Crystal & Symmetry & System & Method & Result \\
\hline
CuNaS & P4/nmm, #129 & +1% biaxial strain in the (001) plane & PET-MAD-S 1.6 (machine-learned potential) & mean atomic volume 17 A^3/atom \\
Sn2Fe6Ti3C & P-3m1, #164 & - & PET-OMat-S (machine-learned potential) & lowest zone-centre optic mode frequency (negative when imaginary) -292.9 cm-1 \\
Mn2TaSi2 & Pbcm & - & GGA-PBE & calculated band gap on the k-point mesh, which may exceed the true gap (0 if below 0.1 eV) 0.15 eV \\
Sn2Si3CGe4 & R3m, #160 & +3% biaxial strain in the (0001) plane, other dimensions held & GGA-PBE & mean nearest-neighbor separation 2.401 angstrom; minimum first-shell distance around C 2.220 angstrom; largest C–ligand distance in the first coordination shell 2.440 angstrom \\